Simulation summary

Compound; Case; Method; Remark; Result
gaseous InH2(hmds)⁺; doublet, cation of: (bis(trimethylsilyl)amido)dihydridoindium; ωB97X-D3(BJ); -; zero-point energy E_ZP 6.584 eV
gaseous Pt(MeCp)Me3; name: trimethyl(methylcyclopentadienyl)platinum; ωB97X-D3(BJ); -; zero-point energy E_ZP 6.105 eV
gaseous Nb(NMe2)3; name: tris(dimethylamido)niobium; ωB97X-D3(BJ); -; zero-point energy E_ZP 6.671 eV
gaseous AlMe(OH2)⁻; doublet, in loosely held pieces, anion of: aqua(methyl)aluminium; ωB97X-D3(BJ); "more diffuse functions might bind the anion more; the ion is at best metastable"; "zero-point energy E_ZP 1.548 eV; lowest vibrational frequency in the harmonic approximation 34 1/cm; highest harmonic frequency ω_max 3789 1/cm"
gaseous ScCl2⁺; singlet, cation of: scandium dichloride; ωB97X-D3(BJ); -; zero-point energy E_ZP 0.071 eV
gaseous AlF2Br⁻; doublet, anion of: bromodifluoroaluminium; ωB97X-D3(BJ); -; zero-point energy E_ZP 0.146 eV
gaseous Ti(NH2)(NMe2)⁻; doublet, anion of: amido(dimethylamido)titanium; ωB97X-D3(BJ); -; zero-point energy E_ZP 2.821 eV
gaseous Hf(MeCp)(NMe2)2; name: bis(dimethylamido)(methylcyclopentadienyl)hafnium; ωB97X-D3(BJ); -; zero-point energy E_ZP 7.509 eV